DFT results

With transition-state theory on HSE06-D3(BJ)//r²SCAN+rVV10, we obtain for the reaction [CHO2]* + Ru(EtCp)2 → EtCp* + [CHO2]Ru(EtCp) (Ru(EtCp)2 = bis(ethylcyclopentadienyl)ruthenium) at a full inhibitor layer of HCOOH (bound by HCOOH + OH* → CHO2* + H2O; 1.4 per nm²) on methylated amorphous SiO2 (a model of SiOCH), with 2.8 Si-CH3 and 1.4 OH per nm² (1.45 nm² cell, gas at 10 Pa) (remark: not checked against measurements; from a constrained structure, not a true saddle; one patch of a glass that a learned potential made; the slab may have a lower form; with estimated vibrations) a log10 of the net rate per site in s⁻¹ at 150 °C, ignoring competing reactions of -35.8, a log10 of the net rate per site in s⁻¹ at 250 °C, ignoring competing reactions of -29.2 and a log10 of the net rate per site in s⁻¹ at 350 °C, ignoring competing reactions of -24.6.